First-principles data

HSE06 run on low quartz (silicon(IV) oxide), interstitial carbon atom (C_i), charge -1, spin 1/2, about C1 symmetry, nucleus: Si with 3 O at 1.62 to 1.63 Å and 1 C at 1.81 Å, 1.81 Å from the atom with the most spin, mean of 2 alike finished: atomic spin population (Voronoi partitioning) = 0.035 electrons, Ns↑ − Ns↓ in the atom's PAW sphere = -0.005 electrons, local p-channel spin population (PAW-sphere projection) = 0.002 electrons, d-projected spin magnetization within the atom's PAW sphere = 0.012 electrons
r²SCAN on HSE06 geometries run on 4H-SiC [P63mc], Cu on Si's site, 4H polytype, charge -2, spin 1/2, on the hexagonal site of Si, about Cs symmetry, nucleus: C with 4 Si at 1.88 to 1.91 Å, 4.75 Å from the atom with the most spin, mean of 2 alike finished: atomic spin population (Voronoi partitioning) = 0.039 electrons
DD-PBE0 on HSE06 geometries run on c-elemental silicon, substitutional copper impurity (Cu_Si), charge +1, spin 1, about C3v symmetry, nucleus: Si with 4 Si at 2.35 to 2.38 Å, 5.87 Å from the atom with the most spin, mean of 3 alike (remark: the ground state is unsure) finished: atomic spin population (Voronoi partitioning) = 0.022 electrons
r²SCAN on HSE06 geometries run on corundum (aluminum(III) oxide), gallium-for-aluminum substitution (Ga_Al), charge -1, spin 1/2, about C3 symmetry, nucleus: O with 4 Al at 1.82 to 2.03 Å, 4.2 Å from the atom with the most spin, mean of 3 alike (remark: this charge is never the stable one) finished: atomic spin population (Voronoi partitioning) = 0.005 electrons
HSE06 run on β-trisilicon tetranitride, carbon-for-silicon substitution neighboring a phosphorus-for-silicon substitution (C_Si–P_Si), charge 0, spin 1/2, about C1 symmetry, nucleus: Si with 4 N at 1.72 to 1.74 Å, 2.52 Å from the atom with the most spin finished: atomic spin population (Voronoi partitioning) = 0.034 electrons, Ns↑ − Ns↓ in the atom's PAW sphere = 0.008 electrons, local p-channel spin population (PAW-sphere projection) = 0.010 electrons, d-projected spin magnetization within the atom's PAW sphere = 0.007 electrons
PBEsol on HSE06 geometries run on monoclinic zirconium(IV) oxide, titanium-for-zirconium substitution (Ti_Zr), charge +1, spin 1/2, about C1 symmetry, nucleus: Ti with 7 O at 1.86 to 2.29 Å, part of the defect, 2.07 Å from the atom with the most spin (remark: a lower, rearranged state exists) finished: atomic spin population (Voronoi partitioning) = -0.027 electrons
PBEsol on HSE06 geometries run on indium gallium zinc oxide (InGaZnO4) [P2/m, monoclinic], fluorine-for-oxygen substitution neighboring a lithium-for-zinc substitution (F_O–Li_Zn), Ga and Zn ordered in rows, charge +1, spin 1/2, on the O site with 3 In and 1 Zn at a mean 2.12 Å, about Cs symmetry, nucleus: In with 6 O at 2.14 to 2.24 Å, 4.58 Å from the atom with the most spin, mean of 2 alike finished: atomic spin population (Voronoi partitioning) = 0.000 electrons
DD-PBE0 on HSE06 geometries run on monoclinic HfO2 [P21/c], Au on Hf's site, charge 0, spin 1/2, about C1 symmetry, nucleus: Au with 4 O at 1.94 to 2.01 Å, part of the defect, 3.01 Å from the atom with the most spin (remark: this charge is never the stable one) finished: atomic spin population (Voronoi partitioning) = 0.011 electrons
HSE06 run on hafnium(IV) silicate (HfSiO4) [I41/amd, tetragonal], oxygen monovacancy neighboring an oxygen monovacancy (V_O–V_O), charge +1, spin 1/2, about C2v symmetry, nucleus: Si with 2 O at 1.66 Å, with the most spin finished: atomic spin population (Voronoi partitioning) = 0.406 electrons, Ns↑ − Ns↓ in the atom's PAW sphere = -0.003 electrons, local p-channel spin population (PAW-sphere projection) = 0.097 electrons, d-projected spin magnetization within the atom's PAW sphere = 0.010 electrons
HSE06 run on wurtzite zinc monoxide, nitrogen-for-oxygen substitution neighboring a native zinc interstitial (N_O–Zn_i), charge +2, spin 1/2, about C1 symmetry, nucleus: Zn with 4 O at 1.92 to 2.26 Å, 1 N at 2.11 Å and 5 Zn at 2.48 to 2.65 Å, part of the defect, 2.11 Å from the atom with the most spin finished: atomic spin population (Voronoi partitioning) = 0.001 electrons, Ns↑ − Ns↓ in the atom's PAW sphere = -0.005 electrons, local p-channel spin population (PAW-sphere projection) = -0.004 electrons, d-projected spin magnetization within the atom's PAW sphere = 0.008 electrons
PBEsol on HSE06 geometries run on periclase (magnesium monoxide), interstitial hydrogen atom neighboring an interstitial hydrogen atom (H_i–H_i), charge -1, spin 1/2, about D2h symmetry, nucleus: Mg with 2 H at 1.76 Å and 4 O at 2.03 to 2.14 Å, 1.76 Å from the atom with the most spin, mean of 2 alike (remark: this charge is never the stable one) finished: atomic spin population (Voronoi partitioning) = 0.009 electrons
r²SCAN on HSE06 geometries run on hafnium zirconate (HfZrO4) [Pc, monoclinic], carbon-for-oxygen substitution neighboring an oxygen monovacancy (C_O–V_O), polar orthorhombic phase, Hf and Zr in alternate (001) planes, charge -1, spin 1/2, on the O site with 1 Hf and 2 Zr at a mean 2.11 Å and the O site with 2 Hf and 2 Zr at a mean 2.19 Å, about C1 symmetry, nucleus: C with 2 Zr at 2.08 to 2.18 Å and 2 Hf at 2.12 to 2.15 Å, part of the defect, 4.43 Å from the atom with the most spin (remark: this charge is never the stable one) finished: atomic spin population (Voronoi partitioning) = 0.062 electrons
PBEsol on HSE06 geometries run on c-diindium trioxide, iron-for-indium substitution (Fe_In), charge +1, spin 2, on the In site with 6 O at a mean 2.19 Å, about C2 symmetry, nucleus: In with 6 O at 2.12 to 2.29 Å, 3.33 Å from the atom with the most spin, mean of 2 alike finished: atomic spin population (Voronoi partitioning) = 0.006 electrons
HSE06 run on zinc-blende SiGe [F-43m], C on Si's site next to a vacancy of Si, an ordered alloy, charge +1, spin 1/2, about Cs symmetry, nucleus: Si with 4 Ge at 2.40 to 2.42 Å, 6.33 Å from the atom with the most spin (remark: sensitive to the k-mesh) finished: atomic spin population (Voronoi partitioning) = 0.031 electrons, Ns↑ − Ns↓ in the atom's PAW sphere = 0.001 electrons, local p-channel spin population (PAW-sphere projection) = 0.011 electrons, d-projected spin magnetization within the atom's PAW sphere = 0.001 electrons
r²SCAN on HSE06 geometries run on rutile SnO2 [P42/mnm], vacancy of Sn, charge -2, spin 1, about Ci symmetry, nucleus: Sn with 6 O at 1.93 to 2.12 Å, 2.1 Å from the atom with the most spin, mean of 2 alike (remark: this charge is never the stable one) finished: atomic spin population (Voronoi partitioning) = -0.006 electrons